First-principles data

harmonic transition-state theory on rev-vdW-DF2 run on H2* → 2 H* on Al/Ir-terminated IrAl(110) at 11.7 H nm⁻² precoverage, 1.02 nm² cell (remark: this method missed its lab check on clean surfaces' barriers) finished: log10(k1/s⁻¹), forward step, T = 200 °C = -0.4, log10(k1/s⁻¹), forward step, T = 300 °C = 1.3, log10(k1/s⁻¹), forward step, T = 400 °C = 2.5, log10 kb (s⁻¹ per site, unit coverages) at 300 °C = -3.0, log10 of the reactive uptake coefficient at 300 °C, excluding site blocking by the layer = -10.3
rev-vdW-DF2 run on Ru(0001) with 0.25 ML of O in hcp hollows, (2×2), band of the rock of CH3 bonded to N (mixed with the antisymmetric deformation of CH3 bonded to N; the highest in wavenumber of 3 such; 4 modes per cell) at the reacting site after the step Hf(NMe2)4 → Hf(NMe2)3* + NMe2*, 1.0 nm² cell (remark: not checked against measurements; the product may have lower forms) finished: absolute IR intensity A per cell (E-field perpendicular to the surface) = 4.4 km/mol
DD-RSH-CAM run on InAlP2 (P-4m2), Hf on In's site (remark: this method missed its lab check on levels) finished: E_ZPL (hole capture, initial charge 0) = 1.84 eV, reorganisation energy λ for hole capture by a centre of charge 0 = 0.13 eV, PL peak position for radiative hole capture by the 0 charge state = 1.71 eV, emission FWHM at 300 K for hole capture in charge state 0 = 0.19 eV
r2SCAN on r2SCAN+rVV10 geometries run on hydrogenated amorphous silicon, with 10% H (modelled as H12Si108), reaction Si-H + H2S → Si-SH + H2 of one molecule with one Si-H bond, at one 1.49 Å bond picked for a low transition state, with the attacked Si bonded to 1 H and 3 Si, and the leaving H to 1 Si (remark: the same calculation in r2SCAN+rVV10 missed its lab check on reaction energies; a learned potential made the glass; some cells of the glass have a lower form) finished: energy change on reaction (starting from the free gas and the empty glass, by-product lost to the gas phase, negative if energetically favoured) = -0.17 eV
r2SCAN+rVV10 run on H-terminated Ge(100)-(2×1) (one H per dimer atom), band of the rock of CH3 bonded to N (mixed with the rock of CH3 bonded to C; rock of CH2 bonded to C and N; the higher in wavenumber of 2 such; one mode per cell) at the reacting site after the step Ge-H* + Hf(NEtMe)4 → Ge-NEtMe* + HfH(NEtMe)3, 1.3 nm² cell (remark: not checked against measurements; the product may have lower forms) finished: absolute IR intensity A per cell (E-field perpendicular to the surface) = 0.1 km/mol
r2SCAN+rVV10 run on surface of dried amorphous SiO2, with exposed Si atoms under strain and 1.4 free OH per square nanometre, C atom (bonded to 3 H and N; one of 8 alike) of intact adsorbed Zr(NMe2)4, coverage 0.69 per nm² (remark: one small patch, and a learned potential made the glass; the surface is metastable, as it has a lower form) finished: min. C-H bond distance = 1.09 Å, longest C-H bond distance = 1.10 Å, C-N bond distance = 1.46 Å, z coordinate relative to the highest non-hydrogen atom of the slab without adsorbate = 1.9 Å
r2SCAN meta-GGA run on zircon (ZrSiO4), iron atom occupying a silicon lattice site finished: QTAIM charge of the Fe atom with the defect in the +2 charge state = 1.92 e, QTAIM charge of the Fe atom with the defect in the +1 charge state = 1.89 e, QTAIM charge of the Fe atom with the defect in the 0 charge state = 1.84 e, QTAIM charge of the Fe atom with the defect in the -1 charge state = 1.77 e, QTAIM charge of the Fe atom with the defect in the -2 charge state = 1.42 e
PBEsol ΔSCF on r2SCAN+rVV10 geometries run on hydroxylated wurtzite ZnO(10-10), with 3.0 terminal OH, 3.0 bridging OH and 3.0 H2O per nm², C atom (in C9H24HfN3; bonded to 3 H and N; 1.7 Å above the adsorbate-free surface's top heavy atom; one of 2 alike) of the adsorbed product of the step O-H* + Hf(NEtMe)4 → O-Hf(NEtMe)3* + HNEtMe, coverage 0.75 per nm² (remark: its lab check passed, but had no case like this; the product may have lower forms) finished: C 1s BE (vs. E_vac of the adsorbate-free surface, one-point calibration to experiment) = 289.48 eV